crystal; space group; case; method; remark; result
otherwise clean Si(001)-2×1, with its top layer of Ge; -; "reaction PHC(CH3)3* → PC(CH3)3* + H* (decomposition of an adsorbed fragment; the group's H moves to a surface Ge atom that is three or more bonds from its site, and its P atom bonds to a surface Ge atom that is two bonds from its site) at the two atoms of one dimer (Ge-PHC(CH3)3 and Ge-H), 2.36 nm² cell"; HSE06-D3(BJ)//r2SCAN+rVV10; not checked against measurements; net energy change on reaction, ΔE 0.27 eV
rutile-structured TiO₂ with Ti-site co-substitution of 1 In and 1 V per 8-f.u. supercell; -; lowest arrangement found, stress-free, space group P1; HSE06 on r2SCAN+rVV10 geometries; not checked against measurements; calculated band gap 3.1 eV
wurtzite AlN; P63mc; Se on N's site, charge +1; HSE06 hybrid DFT; -; "minimum principal value of the onsite force-constant tensor Φ_ii of the selenium atom 18.6 eV/Å²; intermediate principal value of the onsite force-constant tensor Φ_ii of the selenium atom 19.7 eV/Å²; on-site force constant of Se along the stiffest direction 19.7 eV/Å²"
a free-standing (011) film of 8 cation layers cut from polar orthorhombic (Pca21) HfO2; -; polar axis c, with 3 HCl taken up on each face per 37 Å² cell; r2SCAN+rVV10; "not checked against measurements; it may have no barrier to the lower form; only metastable"; "percent change in the distance between cation planes 1 and 2 with respect to the bulk (counting from the positively polarized surface) -4.6 %; percent change in the distance between cation planes 2 and 3 with respect to the bulk (counting from the positively polarized surface) 2.3 %; percent change in the distance between cation planes 3 and 4 with respect to the bulk (counting from the positively polarized surface) 1.2 %; percent change in the distance between cation planes 4 and 5 with respect to the bulk (counting from the positively polarized surface) -0.3 %; percent change in the distance between cation planes 5 and 6 with respect to the bulk (counting from the positively polarized surface) 2.4 %; percent change in the distance between cation planes 6 and 7 with respect to the bulk (counting from the positively polarized surface) 4.1 %"
Cu2SnTe3; Imm2; r2SCAN structure, axes a < c < b; r2SCAN with spin–orbit coupling; "without dispersion, so weakly bound layers or chains may lie too far apart; its Fermi surface is small, so slight doping could change this greatly; it has a gap, or nearly one, in some functional, so may be no metal"; "ballistic conductance per unit area across the (001) plane 0.0299 ×10¹⁵ S/m²; ballistic conductance per unit area across the (100) plane 0.0384 ×10¹⁵ S/m²; ballistic conductance per unit area across the (010) plane 0.0268 ×10¹⁵ S/m²; ballistic conductance per unit area across the (110) plane 0.0373 ×10¹⁵ S/m²; ballistic conductance per unit area across the (101) plane 0.0384 ×10¹⁵ S/m²; ballistic conductance per unit area across the (011) plane 0.0311 ×10¹⁵ S/m²"
reaction GeH₂F-GeH₃ + OH⁻ (Ge-Ge cleavage, aqueous, Ge cluster model); -; 3 further explicit waters, etchant at 1 mol/L, associative path; ωB97M-V/SMD//B3LYP-D4; "this method missed its lab check; ωB97M-V's barriers for Ge and SiGe are far above those from measured etch rates"; "Gibbs energy of activation at 25 °C taken as the largest increase from the reactants or any preceding minimum 83.2 kJ/mol; log10(k_Eyring/s⁻¹) per bond at 25 °C with 1 mol/L etchant -1.8; common logarithm of the per-bond second-order rate constant k_2 in L mol⁻¹ s⁻¹ (Eyring theory, 25 °C, infinite dilution) -0.9"
cubic boron phosphide; -; P-site O (OP), charge -1, O relaxed off the site, no free-carrier scattering, 1e20 defects/cm³; r2SCAN + T-matrix and Boltzmann transport; this method missed its lab check on dopants that give free carriers; "lattice thermal conductivity κ_L at room temperature for a boundary mean free path of 20 nm 24.8 W/mK; lattice thermal conductivity κ_L at room temperature for a boundary mean free path of 100 nm 50.3 W/mK; lattice thermal conductivity κ_L at room temperature for a boundary mean free path of 1000 nm 84.6 W/mK"
In–N bond cleavage by aqueous HF in [In(OH)₃–NH₂]⁻ (a cluster model of InN in alkaline solution); -; 3 further explicit waters, etchant at 1 mol/L, a path on which the metal first binds the new group; DLPNO-CCSD(T)/CBS//B3LYP-D4 plus ωB97M-V/SMD solvation; "this method missed its lab check; the metal has fewer neighbors than in many solids, so may react far more easily than its film; the metal may hold too few waters; ωB97M-V's barriers on metals are below measured ones"; "Gibbs energy of activation at 25 °C taken as the largest increase from the reactants or any preceding minimum 37.1 kJ/mol; log10(k_Eyring/s⁻¹) per bond at 25 °C with 1 mol/L etchant 6.3"
aqueous conversion of [Hf(HO2)(OH)3(H2O)2] (distorted pentagonal bipyramidal, singlet, ligand bound by 1 O and 1 OH, protonated at coordinated O) to [Hf(O2)(OH)2(H2O)3] (pentagonal bipyramidal, singlet, ligand bound by 2 O); -; "balanced by liquid water; ligand, in any protonation state: peroxide"; ωB97M-V/SMD//B3LYP-D4 with no outer waters; not checked against measurements; standard Gibbs energy difference (products − reactants) at 25 °C -3.5 kJ/mol
tantalum; Im-3m; C at a vacancy trap site, C next to 6 Ta, including the vacancy's formation, C taken from CH4 with release of H2; r2SCAN meta-GGA; not checked against measurements; "solution energy without ZPE correction 2.73 eV; zero-point-corrected energy of solution ΔE_sol 2.18 eV"
the asymmetric 54.0° grain boundary (-2 -11 8)/(-4 -1 2) (Σ63) in bcc Mo; -; -; DFT (PBEsol); not checked against measurements; E_GB 1.95 J m-2
diamond-cubic germanium; Fd-3m; Pd substitutional (PdGe); DD-RSH-CAM; "a further charge may be stable; this method missed its lab check"; upper limit of the stable charge-state range 0.00 e